Simulation summary

1. LaY2B6C3 (R-3m, #166): isotropic Eliashberg theory in r2SCAN superconducting critical temperature Tc from the isotropic Eliashberg equations 2.0 K
2. mercury tantalum chloride Hg4TaCl6 (P-31m, #162): DFT (r2SCAN) E_f -1.0 eV per atom